PBE+D3(BJ) gives Ta2W2Se7Te [P1] (remark: doubtful: it relaxed to a cell whose proportions differ from the given one's by over 8%) a mean density of states in a window of roughly ±0.4 eV centred on E_F of 0.497 states/eV per atom.

GFN1-xTB (tight binding) predicts that NbW2ReS8 [Pmm2] (-1.6% biaxial strain in the (010) plane) (remark: doubtful: it relaxed to a cell whose proportions differ from the given one's by over 8%) has a mean density of states in a window of roughly ±0.4 eV centred on E_F of 0.466 states/eV per atom, a strain energy per atom of 4.640 meV atom⁻¹ and an average in-plane stress (σ_xx + σ_yy)/2 (tensile > 0) of -2.891 GPa.

LDA gives Co7Si4 [P-6m2] (spins ferromagnetic) (remark: doubtful: the average over energy may be far from the value at the Fermi level itself, and can even change the other way) a mean density of states in a window of roughly ±0.4 eV centred on E_F of 1.120 states/eV per atom.

r²SCAN predicts that Li13Sn5 [P-3m1] (at 9 GPa) has a mean density of states in a window of roughly ±0.4 eV centred on E_F of 0.155 states/eV per atom.

LDA predicts that Fe5CdO8 [F-43m] (at 6 GPa) has a mean density of states in a window of roughly ±0.4 eV centred on E_F of 0.736 states/eV per atom, a spin polarization ratio near the Fermi energy of -27.32 % and a highest spin moment of any atom of 3.572 Bohr magnetons.

r²SCAN+D3(BJ) predicts that NbW2MoS8 [Pmm2] has a mean density of states in a window of roughly ±0.4 eV centred on E_F of 0.223 states/eV per atom.

PW91 gives HfTi4Se10 [P-3m1] (-1.2% biaxial strain in the (0001) plane) a mean density of states in a window of roughly ±0.4 eV centred on E_F of 0.301 states/eV per atom.

PBE+SOC predicts that SnGe [Cm] has a mean density of states in a window of roughly ±0.4 eV centred on E_F of 0.131 states/eV per atom.

r²SCAN gives Zr5NbN6 [P-3m1] (on the lattice of Ti5NbN6) a mean density of states in a window of roughly ±0.4 eV centred on E_F of 0.272 states/eV per atom.

PBE gives OsFe2Pt [P4/mmm] a mean density of states in a window of roughly ±0.4 eV centred on E_F of 0.987 states/eV per atom and a highest spin moment of any atom of 2.411 Bohr magnetons.

PBEsol gives MoV3S8 [C2/m] a mean density of states in a window of roughly ±0.4 eV centred on E_F of 0.749 states/eV per atom.

PBE+rVV10L gives δ3-MoN (-1% biaxial strain in the (0001) plane) a mean density of states in a window of roughly ±0.4 eV centred on E_F of 0.417 states/eV per atom.

PBE predicts that Y4Al4Ge3Si [Amm2] (+3% biaxial strain in the (001) plane, other dimensions held) has a mean density of states in a window of roughly ±0.4 eV centred on E_F of 0.326 states/eV per atom.

PBEsol gives Ba2LaCu3O7 [Pmmm] (+3% biaxial strain in the (001) plane, other dimensions held) (remark: doubtful) a mean density of states in a window of roughly ±0.4 eV centred on E_F of 0.412 states/eV per atom and a strain energy per atom of 22.34 meV atom⁻¹.

LAK gives AuNi2 [I4/mmm] (spins ferromagnetic) a mean density of states in a window of roughly ±0.4 eV centred on E_F of 0.790 states/eV per atom, a spin polarization ratio near the Fermi energy of -64.77 % and a highest spin moment of any atom of 0.751 Bohr magnetons.

r²SCAN predicts that KOs2S6 [Fd-3m] (at 4 GPa) has a mean density of states in a window of roughly ±0.4 eV centred on E_F of 0.738 states/eV per atom.

LDA gives Ni5Se8 [C2/m] a mean density of states in a window of roughly ±0.4 eV centred on E_F of 0.603 states/eV per atom.

PW91 predicts that Ni5Ge3 [C2/c] has a mean density of states in a window of roughly ±0.4 eV centred on E_F of 0.571 states/eV per atom.

optB86b-vdW gives Ru11Rh [Amm2] a mean density of states in a window of roughly ±0.4 eV centred on E_F of 0.847 states/eV per atom.

rev-vdW-DF2 predicts that RuCo3PtSi10 [Cm] (at 12 GPa) has a mean density of states in a window of roughly ±0.4 eV centred on E_F of 0.236 states/eV per atom.

r²SCAN gives Ag3NbSe4 [Imm2] a mean density of states in a window of roughly ±0.4 eV centred on E_F of 0.298 states/eV per atom.

LDA predicts that MnVNP [Cc] (+1.6% biaxial strain in the (001) plane) (remark: doubtful: the average over energy may be far from the value at the Fermi level itself, and can even change the other way) has a mean density of states in a window of roughly ±0.4 eV centred on E_F of 0.779 states/eV per atom.

PBE predicts that Ag3Cu3Sn2 [Amm2] (+1% uniaxial strain along [010]) has a mean density of states in a window of roughly ±0.4 eV centred on E_F of 0.265 states/eV per atom, a strain energy per atom of 0.280 meV atom⁻¹ and a uniaxial stress (tension positive) of 0.571 GPa.

LDA gives RuMoSi4 [Cmme] (on the lattice of NbMoSi4) a mean density of states in a window of roughly ±0.4 eV centred on E_F of 0.224 states/eV per atom.